Mo_Zr in a-ZrB2, site-averaged | PBEsol on r²SCAN geometries (remark: not checked against measurements; a learned potential made the glass; sites were chosen for an easy hop of the host's atom) | vacancy binding energy, Eb, with a neighbouring Zr vacancy (positive if attractive) 0.03 eV
Al on Zr's site in amorphous Ni50Zr50, mean over sites | PBEsol on r²SCAN geometries (remark: not checked against measurements; a learned potential made the glass; some hops differ from the host atom's; only 2 sites gave a value; sites were chosen for an easy hop of the host's atom) | vacancy binding energy, Eb, with a neighbouring Zr vacancy (positive if attractive) -0.08 eV
Rh_Zr in a-ZrB2, site-averaged | DFT-r2SCAN (remark: not checked against measurements; a learned potential made the glass; some hops differ from the host atom's; sites were chosen for an easy hop of the host's atom) | vacancy binding energy, Eb, with a neighbouring Zr vacancy (positive if attractive) 0.11 eV | activation energy of the vacancy hop relative to that of Zr itself (difference in barriers minus vacancy binding) -0.16 eV
Ag_Zr in a-Cu50Zr50, site-averaged | PBEsol on r²SCAN geometries (remark: not checked against measurements; a learned potential made the glass; only 1 site gave a value; sites were chosen for an easy hop of the host's atom) | vacancy binding energy, Eb, with a neighbouring Zr vacancy (positive if attractive) -0.18 eV | energy barrier for hopping into an adjacent Zr vacancy 0.63 eV
Rh on Zr's site in amorphous Ru50Zr50, mean over sites | RPBE on r²SCAN geometries (remark: not checked against measurements; a learned potential made the glass; only 1 site gave a value; sites were chosen for an easy hop of the host's atom) | vacancy binding energy, Eb, with a neighbouring Zr vacancy (positive if attractive) -0.02 eV
Cu_Zr in a-Ni50Zr50, site-averaged | DFT-r2SCAN (remark: not checked against measurements; a learned potential made the glass; only 1 site gave a value; sites were chosen for an easy hop of the host's atom) | vacancy binding energy, Eb, with a neighbouring Zr vacancy (positive if attractive) -0.22 eV | energy barrier for hopping into an adjacent Zr vacancy 0.35 eV